Simulation summary

Mg2Pd3As2 in C2/m, neutral As antisite on the Mg site, relative to the pure elements, supercell of 28 atoms; DFT-HSE06 (remark: doubtful: it includes the strain energy of another functional's geometry); formation energy 1.50 eV
Mg2Hg4Se3Te3 in P1, neutral vacant Mg site (next to 3 Se and 1 Te), relative to the pure elements, supercell of 36 atoms; DFT-HSE06 (remark: doubtful: it includes the strain energy of another functional's geometry); formation energy 4.64 eV
Y4FeGa12 in Im-3m, neutral vacant Ga site (5-fold site), relative to the pure elements, supercell of 34 atoms; r²SCAN+rVV10 (remark: doubtful: it includes the strain energy of another functional's geometry); formation energy 1.64 eV
Zr3IrN in Cmcm, neutral Ir vacancy, 30-atom cell, from the pure elements; r²SCAN+SOC (remark: doubtful: it includes the strain energy of another functional's geometry); formation energy 3.15 eV
MgZrRhZn in F-43m, neutral Zr-on-Zn antisite, 32-atom cell, from the pure elements; DFT-r2SCAN; formation energy 1.09 eV
LiRh4GaO8 in F-43m, neutral Ga antisite on the Li site, relative to the pure elements, supercell of 56 atoms; PET-OMat-S (machine-learned potential); formation energy 2.23 eV
Sc3ZrSn2 in P-4m2, neutral Sc antisite on the Zr site, relative to the pure elements, supercell of 24 atoms; MACE-MPA-0 (machine-learned potential); formation energy -0.10 eV
CaPdNi3B in P6/mmm, neutral Pd vacancy, 36-atom cell, from the pure elements; DFT-r2SCAN; formation energy 1.61 eV
LaBSiO5 in P31, neutral Si interstitial, 24-atom cell, from the pure elements; DFT-HSE06; formation energy 5.49 eV
Ca3Mg4La in P4/mmm, neutral La-on-Mg antisite (next to 4 Ca and 4 La), 32-atom cell, from the pure elements; r²SCAN+rVV10; formation energy 0.28 eV
ordered GaTe0.375Se0.625 in Cm, neutral interstitial Cu atom, relative to the pure elements, supercell of 32 atoms; HSE06+D3(BJ) (remark: doubtful: it includes the strain energy of another functional's geometry); formation energy 1.77 eV
Mg14NiSn in Amm2, neutral vacant Mg site (site 2 of 7), relative to the pure elements, supercell of 32 atoms; TM (remark: doubtful: it includes the strain energy of another functional's geometry); formation energy 1.00 eV
In3Au4Sb3Bi2 in Cm, neutral Sb-on-In antisite (site 1 of 3), 36-atom cell, from the pure elements; WC (remark: doubtful: it includes the strain energy of another functional's geometry); formation energy 0.68 eV
MnCo3B2 in Fmm2, neutral Co antisite on the B site, relative to the pure elements, supercell of 36 atoms; DFT-r2SCAN (remark: doubtful); formation energy 2.50 eV
Zr3Pd4Sb4 in P1, neutral Sb vacancy (site 3 of 4), 33-atom cell, from the pure elements; MS1 (remark: doubtful: it includes the strain energy of another functional's geometry); formation energy 3.20 eV
Cu8In3Sn in P3m1, neutral vacant In site (next to 12 Cu and 4 In), relative to the pure elements, supercell of 36 atoms; DFT-HSE06 (remark: doubtful: it includes the strain energy of another functional's geometry); formation energy 0.33 eV
MoI3 in Pmmn, neutral native Mo interstitial, supercell of 32 atoms, under molybdenum-rich conditions; DFT-r2SCAN (remark: doubtful: it includes the strain energy of another functional's geometry); formation energy 2.57 eV
ordered Sb2Se0.5Te2.5, neutral vacant Te site (site 2 of 3) in a sheet, relative to the pure elements, supercell of 20 atoms; PET-OMAD-S (machine-learned potential); formation energy 1.06 eV
NaGeCl3 in R3c, neutral vacant Ge site, relative to the pure elements, supercell of 30 atoms; SevenNet-l3i5 (machine-learned potential); formation energy 1.24 eV
ordered In0.875Al0.125N in P3m1, neutral vacant N site (site 1 of 8), relative to the pure elements, supercell of 48 atoms; DFT-PBEsol; formation energy 1.55 eV
Ti5C4O in R-3m, neutral vacant C site (site 2 of 2), relative to the pure elements, supercell of 40 atoms; DFT-HSE06 (remark: doubtful: it includes the strain energy of another functional's geometry); formation energy 0.78 eV
Ta2Mo in P-3m1, neutral vacant Mo site, supercell of 36 atoms, under tantalum-rich conditions; DFT-r2SCAN; formation energy 3.45 eV
K2Zn3O4 in C2/c, neutral vacant O site (site 1 of 2), relative to the pure elements, supercell of 36 atoms; r²SCAN+rVV10; formation energy 4.13 eV
T2-Ta5B2Si, neutral Si antisite on the B site, relative to the pure elements, supercell of 32 atoms; SCAN+rVV10 (remark: doubtful: it includes the strain energy of another functional's geometry); formation energy 0.34 eV